HSE gives W on Ga's site in wurtzite GaN (space group P63mc) (charge +1, 2 unpaired electrons) (remark: from a small supercell, whose images affect the defect strongly) a W self-force constant along the softest principal axis of 20.6 eV/Å², an intermediate principal on-site spring constant k_mid of tungsten of 27.2 eV/Å² and an on-site force constant of W along the stiffest direction of 27.2 eV/Å².